DFT results

crystal & space group & theory & QSGW direct band gap [eV] & lab value \\
\hline
HfSe2S & P21/m & QSGW & 1.46 & - \\
IrNaSe2 & P-3m1 & QSGW & 2.12 & - \\
roquesite (InCuS2) & - & QSGW & 1.43 & band gap = 1.5 eV (chalcopyrite, 298 K) \\
zinc-blende GaSb & F-43m & QSGW & 1.01 & band gap = 0.72 eV (cubic, 300 K) \\
ordered Hg0.75Cd0.25Te & P-43m & QSGW & 0.45 & - \\
CdMg2Te3 & Cc & QSGW & 3.68 & - \\
SrZrO3 & Pnma & QSGW & 7.21 & - \\